First-principles data

crystal; symmetry; method; remark; E_form [eV per atom]
In5SbAlP7; R3m; DFT (PBEsol); -; -0.1
Ni5Ag2Sb; #139; DFT-LDA; doubtful: it includes the strain energy of another functional's geometry; 0.0
Ba2PdSe; #166; rMS-RPBEl; -; -1.2
NaGaW2O8; #164; MS0; -; -2.1
Sr2CoAl; #160; AM05; doubtful: it includes the strain energy of another functional's geometry; 0.1
Sc3InGaN5; #44; DFT (PBEsol); -; -1.2
Fe3Ni5; P4/mmm; PET-OMat-S (machine-learned potential); -; -0.1
K2Ca2SbBi; #99; rSCAN; doubtful: it includes the strain energy of another functional's geometry; -0.9
ZrCo2SiGe; I4mm; DFT-LDA; doubtful: it includes the strain energy of another functional's geometry; -0.8
BiZnSbO; #129; r2SCAN meta-GGA; -; -0.5
AlGaS2Se; #36; rev-vdW-DF2; -; -0.9
AgIn3Sb3; #107; DFT (PBEsol); -; 0.1